DFT-PBEsol predicts that tetragonal Ti2Nb3 (I4/mmm) has a net moment of 0.00 μB/atom.
r2SCAN0 predicts that CaAl4O7 (C2/c) has a net moment of 0.00 μB/atom.
DFT (r2SCAN) predicts that tetragonal UNi2Sn2 (I4/mmm) has a net moment of 0.00 μB/atom.
DFT (r2SCAN) gives Co3Pt5 (Cmmm) a net moment of 1.03 μB/atom.